Calculated properties

crystal, case, method, remark, Si-29 contact hyperfine constant [MHz], silicon-29 dipolar hyperfine coupling constant (A∥ − A_iso)/2 [MHz]
Si, "Fe in an interstitial position, charge 0, spin 1, about Td symmetry, nucleus: Si with 4 Si at 2.36 Å, 6.09 Å from the atom with the most spin, mean of 24 alike", r2SCAN on HSE06 geometries, the isotropic part lacks core polarization, 0.74, -0.21